Computed values

Within r2SCAN, the 10 non-hydroxyl O atoms (those within 4 Å of the defect) at interstitial H (charge -1; as a hydroxyl; nearest metals Zn at 2.4 Å, Zn at 2.5 Å, In at 2.7 Å, In at 2.8 Å and Ga at 3.2 Å) in a-InGaZnO4 (cooling rate 270 K/ps) (remark: not checked against measurements; a learned potential made the glass; metals trap two of the electrons, and in HSE06 such forms are almost never as stable as charge +1; without the cell's charged background, about 0.2 eV higher per unit of positive charge) is found to have an average initial-state O 1s core-level binding energy shift relative to the same atoms in the defect-free structure of -0.12 eV.